formula  symmetry  case  method  result
FePtNi  P3m1  +1.6% (11$\bar{2}$0) biaxial strain  GGA-PBEsol  net moment 1.25 μB/atom
HfCu  Pm$\bar{3}$m  -  GGA-PBEsol  lattice constant a 3.200 Å; density 12.26 g/cm³; mean distance to the nearest neighbour 2.771 Å